Computed values

PET-OMat-S (machine-learned potential) gives NbCo4Ge5 (space group P4/mmm) a c11 of 160.3 GPa, a c12 of 154.5 GPa, a c13 of 125.7 GPa, a c33 of 170.1 GPa and a c44 of 18.07 GPa.
r2SCAN meta-GGA predicts that Cd6InSb (space group I4/mmm) has a c11 of 60.68 GPa, a c12 of 28.02 GPa, a c13 of 38.58 GPa, a c33 of 111.7 GPa and a c44 of -4.88 GPa.
HSE06 hybrid DFT gives LuN2 (space group Fm-3m) (on the lattice of NpN2) (remark: doubtful) a c11 of -257.6 GPa.
PET-MAD-S 1.6+D3(BJ) (machine-learned potential) gives Kr (space group P63/mmc) a c11 of 1.30 GPa, a c12 of 3.61 GPa, a c13 of 0.85 GPa, a c33 of 3.99 GPa and a c44 of 0.42 GPa.
PET-OMat-S (machine-learned potential) predicts that Co2NiGa (space group P4/mmm) (on the lattice of Pt2NiGa) has a c11 of 74.22 GPa, a c12 of 36.95 GPa, a c13 of 69.45 GPa, a c33 of 65.57 GPa and a c44 of 49.72 GPa.
EAM (force field) gives Ta6Pd7 (space group R-3m) (on the lattice of Ta6Ni7) a c11 of 580.5 GPa, a c12 of 395.8 GPa, a c13 of 364.5 GPa, a c33 of 637.1 GPa and a c44 of -4.65 GPa.
PET-MAD-S 1.6 (machine-learned potential) predicts that Na2PbSiSe4 (space group I-42m) (remark: doubtful: the cell is unstable against strain in DFT) has a c11 of 39.74 GPa, a c12 of 29.29 GPa, a c13 of 23.72 GPa, a c33 of 26.69 GPa and a c44 of 5.66 GPa.
SevenNet-0 (machine-learned potential) gives PdAg2CuIn2 (space group P3m1) a c11 of 106.7 GPa, a c12 of 99.80 GPa, a c13 of 74.53 GPa, a c33 of 140.4 GPa and a c44 of 0.81 GPa.
PET-OMat-S (machine-learned potential) gives Rb3TaSe4 (space group I-43m) (remark: doubtful: the cell is unstable against strain in DFT) a c11 of 30.25 GPa, a c12 of 3.25 GPa and a c44 of -2.13 GPa.
r2SCAN meta-GGA predicts that LiAuAl2Se4 (space group I-42m) has a c11 of 71.85 GPa, a c12 of 50.68 GPa, a c13 of 41.07 GPa, a c33 of 69.71 GPa and a c44 of -6.77 GPa.
SevenNet-0 (machine-learned potential) gives Ca3OTe2 (space group P-3m1) (remark: doubtful: the cell is unstable against strain in DFT) a c11 of 54.40 GPa, a c12 of 66.73 GPa, a c13 of 34.95 GPa, a c33 of 86.63 GPa and a c44 of 31.36 GPa.
DFT (PBEsol) gives Co2MnPd (space group P4/nmm) a c11 of 277.0 GPa, a c12 of 132.8 GPa, a c13 of 163.0 GPa, a c33 of 249.5 GPa, a c44 of 131.0 GPa and a Hill-averaged Poisson ratio of 0.298.
PET-MAD-S 1.6 (machine-learned potential) gives Cs2K2HgSb2 (space group R-3m) a c11 of 16.28 GPa, a c12 of 7.26 GPa, a c13 of 6.50 GPa, a c33 of 26.49 GPa and a c44 of 0.54 GPa.
SevenNet-l3i5 (machine-learned potential) predicts that Ag2Al (space group I4/mmm) has a c11 of 87.88 GPa, a c12 of 96.96 GPa, a c13 of 85.21 GPa, a c33 of 114.2 GPa and a c44 of 26.17 GPa.
SevenNet-l3i5 (machine-learned potential) gives Fe2Au3Ge (space group P63/mmc) (remark: doubtful: it relaxed to a cell whose proportions differ from the given one's by over 8%) a c11 of 81.31 GPa, a c12 of 113.7 GPa, a c13 of 107.4 GPa, a c33 of 295.6 GPa and a c44 of 11.67 GPa.
DFT (PBEsol) gives InGa3N3Sb (space group P3m1) (remark: doubtful: the cell is unstable against strain in DFT) a c11 of 176.0 GPa, a c12 of 68.75 GPa, a c13 of 24.42 GPa, a c33 of 72.23 GPa and a c44 of -24.39 GPa.
PET-MAD-S 1.6 (machine-learned potential) gives PbSiAs2 (space group I-42d) a c11 of 106.2 GPa, a c12 of 58.40 GPa, a c13 of 36.03 GPa, a c33 of 44.53 GPa and a c44 of 16.26 GPa.
PET-MAD-S 1.6 (machine-learned potential) gives Hg2BeSeTe2 (space group P3m1) (remark: doubtful: the cell is unstable against strain in DFT) a c11 of 43.02 GPa, a c12 of 47.75 GPa, a c13 of 33.30 GPa, a c33 of 97.35 GPa and a c44 of 15.53 GPa.
MACE-MPA-0 (machine-learned potential) gives NbCo2Ge (space group Fm-3m) a c11 of 216.4 GPa, a c12 of 238.5 GPa and a c44 of 69.58 GPa.
r2SCAN meta-GGA predicts that ZrGeSi4N8 (space group I-4) (remark: doubtful: the cell is unstable against strain in DFT) has a c11 of 167.2 GPa, a c12 of 377.4 GPa, a c13 of 179.1 GPa, a c33 of 213.9 GPa and a c44 of 126.9 GPa.
MACE-MPA-0 (machine-learned potential) predicts that ScAgSe2 (space group P3m1) (on the lattice of ScAgS2) has a c11 of 115.2 GPa, a c12 of 82.91 GPa, a c13 of 101.6 GPa, a c33 of 146.2 GPa and a c44 of -23.99 GPa.
DFT (PBEsol) predicts that TiRhCuSn (space group F-43m) (remark: doubtful: the cell is unstable against strain in DFT) has a c11 of 165.1 GPa, a c12 of 175.9 GPa and a c44 of 70.71 GPa.
DFT (PBEsol) predicts that Lu3O4Br (space group P4/mmm) (remark: doubtful: the cell is unstable against strain in DFT) has a c11 of 193.4 GPa, a c12 of 74.29 GPa, a c13 of 19.31 GPa, a c33 of 92.25 GPa and a c44 of -12.38 GPa.
SevenNet-0 (machine-learned potential) gives LiAuH2 (space group R-3m) a c11 of 35.84 GPa, a c12 of 67.94 GPa, a c13 of -3.37 GPa, a c33 of 8.15 GPa and a c44 of 13.20 GPa.
PET-MAD-S 1.6 (machine-learned potential) predicts that PbHgSe2 (space group I-42d) (remark: doubtful: the cell is unstable against strain in DFT) has a c11 of 47.51 GPa, a c12 of 39.70 GPa, a c13 of 37.16 GPa, a c33 of 34.77 GPa and a c44 of -5.72 GPa.
HSE06 hybrid DFT predicts that Ti6Y2N (space group P-3m1) has a c11 of 50.42 GPa, a c12 of 141.7 GPa, a c13 of 48.97 GPa, a c33 of 194.5 GPa and a c44 of 62.28 GPa.
DFT-LDA gives Ag2TiF6 (space group P-31m) (remark: doubtful: the cell is unstable against strain in DFT) a c11 of 68.79 GPa, a c12 of 93.59 GPa, a c13 of 87.85 GPa, a c33 of 106.9 GPa and a c44 of -49.07 GPa.
DFT (PBEsol) predicts that Fe4Ni5 (space group I4/m) (remark: doubtful: the cell is unstable against strain in DFT) has a c11 of 119.1 GPa, a c12 of 307.2 GPa, a c13 of 195.6 GPa, a c33 of 241.8 GPa and a c44 of 117.0 GPa.
SevenNet-0 (machine-learned potential) predicts that CuSnO3 (space group R-3) has a c11 of 207.1 GPa, a c12 of 196.8 GPa, a c13 of 114.2 GPa, a c33 of 180.7 GPa and a c44 of -78.03 GPa.
MACE-MPA-0 (machine-learned potential) predicts that Ta2FeCu (space group P4/mmm) (on the lattice of Hf2FeCu) has a c11 of 105.5 GPa, a c12 of 90.81 GPa, a c13 of 103.5 GPa, a c33 of 107.4 GPa and a c44 of 32.32 GPa.
r2SCAN meta-GGA predicts that Ti2MoPt (space group P4/mmm) (remark: doubtful: the k-mesh, or the interpolation on it, may be too coarse) has a c11 of 270.0 GPa and a c12 of 191.1 GPa.
vdW-DF-cx predicts that RbCl3 (space group R-3m) has a c11 of 10.60 GPa, a c12 of 9.77 GPa, a c13 of 9.49 GPa, a c33 of 15.89 GPa and a c44 of -1.53 GPa.